We ran PET-OMAD-S (machine-learned potential) on rhombohedral ordered AlP0.875As0.125 (space group R3m) (under biaxial strain of +0.75% in the (0001) plane) and found that its average volume per atom is 21.0 Å3/atom. When trigonal Cd2AsCl (space group P3m1) (at 6 GPa) is calculated with PET-OMat-S (machine-learned potential), the average volume per atom is 24.9 Å3/atom.